First-principles data

[HSE06-D3(BJ)//r2SCAN+rVV10] amorphous HfO2 with 6.7 OH per nm², full inhibitor layer of butylsilane (bound by SiH3(nBu) + H* → SiC4H11* + H2), 1.19 nm² cell, 4.2 molecules per nm² (remark: r2SCAN+rVV10 missed its lab check on layers' densities and losses; one patch of a glass that a learned potential made; this layer may not form): mean reaction energy per molecule = -1.35 eV
[transition-state theory on r2SCAN+rVV10] bare (100) face of TiN, reaction [C6H9]* + RuO4 → [C6H9]O2RuO2* at a full inhibitor layer of 1-hexyne (bound by BuCCH → C6H9* + ½ H2; 5.6 per nm²), 1.78 nm² supercell, gas pressure 10 Pa (remark: not checked against measurements; from a constrained structure, not a true saddle; its electronic state is in doubt; other bonds change too; the adsorbed precursor is ionized, so this holds only at about one per cell; the rate leaves out the wait in a deeper state, so may be far too fast; the top may be a constrained point on the way into the layer; with estimated vibrations): log10 of the net rate per site in s⁻¹, ignoring competing reactions (150 °C) = 4.3, log10 of the net rate per site in s⁻¹, ignoring competing reactions (250 °C) = 4.2, log10 of the net rate per site in s⁻¹, ignoring competing reactions (350 °C) = 4.2
[optB88-vdW//r2SCAN+rVV10] bare copper(111), reaction [C3H7O]* + Ru(EtCp)2 → EtCp* + [C3H7O]Ru(EtCp) (Ru(EtCp)2 = bis(ethylcyclopentadienyl)ruthenium) at a full inhibitor layer of isopropanol (bound by iPrOH → C3H7O* + ½ H2; 3.4 per nm²), cell footprint 1.48 nm² (remark: not checked against measurements): reaction energy (from the separated reactants to the separated products) = 2.36 eV
[transition-state theory on optB88-vdW//r2SCAN+rVV10] bare Ru(0001), reaction Ru(EtCp)(dmpd) → C14H19Ru* + H* (by C-H scission; Ru(EtCp)(dmpd) = (2,4-dimethylpentadienyl)(ethylcyclopentadienyl)ruthenium) at a full inhibitor layer of ethanol (bound by EtOH → C2H5O* + ½ H2; 5.7 per nm²), 1.57 nm² cell, gas at 10 Pa (remark: not checked against measurements; an unconfirmed saddle; assumes that the H is carried off; the inhibitors move aside, over an unknown barrier; with estimated vibrations): log10 of the net rate per site in s⁻¹, ignoring competing reactions (150 °C) = -12.5, log10 of the net rate per site in s⁻¹, ignoring competing reactions (250 °C) = -10.3, log10 of the net rate per site in s⁻¹, ignoring competing reactions (350 °C) = -8.8
[transition-state theory on HSE06-D3(BJ)//r2SCAN+rVV10] amorphous SiO₂ with 4.1 OH/nm², tricarbonyl(trimethylenemethane)ruthenium adsorbed on a full inhibitor layer of octylphosphonic acid (bound by OctPO3H2 + OH* → PC8H18O3* + H2O; 4.1 per nm²), less one molecule per cell,, 1.45 nm² supercell, gas pressure 10 Pa (remark: not checked against measurements; one patch of a glass that a learned potential made; the reference layer relaxed to a lower form; the slab has a lower form; with estimated vibrations): log10 of the equilibrium fractional coverage by the intact molecule, ignoring reactions (250 °C) = -9.3
[transition-state theory on optB88-vdW//r2SCAN+rVV10] bare W(110), reaction Hf(OiPr)4 → Hf(OiPr)3* + OiPr* (Hf(OiPr)4 = tetraisopropoxohafnium) at a full inhibitor layer of butanethiol (bound by BuSH → C4H9S* + ½ H2; 6.1 per nm²), 1.48 nm² cell, gas at 10 Pa (remark: not checked against measurements; a structure isn't fully relaxed; from a constrained structure, not a true saddle; the final products' energy is unknown; with estimated vibrations): log10 of the net rate per site in s⁻¹, ignoring competing reactions (150 °C) = -103.1, log10 of the net rate per site in s⁻¹, ignoring competing reactions (250 °C) = -84.5, log10 of the net rate per site in s⁻¹, ignoring competing reactions (350 °C) = -71.8
[transition-state theory on HSE06-D3(BJ)//r2SCAN+rVV10] Si(100)-(2×1), with one H on each dimer atom, carrying the product of Si-H* + MoO2Cl2 → Si-MoO2Cl* + HCl (with one of its O inserted into a bond of the surface), reaction MoOCl(μ-O)* + H2 → MoHCl(OH)(μ-O)*, 1.18 nm² supercell, gas pressure 10 Pa (remark: not checked against measurements; a barrierless path may exist; a spin crossing wasn't calculated; its electronic state is in doubt; the path runs on past a lower product; the path was followed in a higher electronic state; the precursor's own reaction is doubtful): log10 of the reverse rate constant in s⁻¹ (250 °C) = 1.7
[r2SCAN+rVV10] Mo(110)-(2×1)-O (0.5 ML, threefold hollow sites), bis(ethylcyclopentadienyl)ruthenium adsorbed on a full inhibitor layer of butanethiol (bound by BuSH → C4H9S* + ½ H2; 5.0 per nm²), cell footprint 1.82 nm²: shortest distance from the molecule's H to an inhibitor's H = 2.17 Å, height of the precursor's Ru above the undisturbed layer's top heavy atom = 1.8 Å, net Bader charge of the adsorbed molecule = 0.01 e
[transition-state theory on r2SCAN+rVV10] β-Si3N4(0001) with 6.0 OH and 6.0 NH per nm², carrying the product of O-H* + RuCpEt(CO)2 → O-Ru(C5H5)(CO)2* + C2H6, reaction Ru(C5H5)(CO)2* + H2 → RuH(CO)2* + CpH, 1.50 nm² supercell, gas pressure 10 Pa (remark: not checked against measurements; a lower path may exist; the slab has a lower form; with estimated vibrations): log10 of the prefactor of the reaction from the adsorbed state in s⁻¹ (250 °C) = 11.4, log10 of the rate constant of the reaction from the adsorbed state in s⁻¹ (250 °C) = -6.0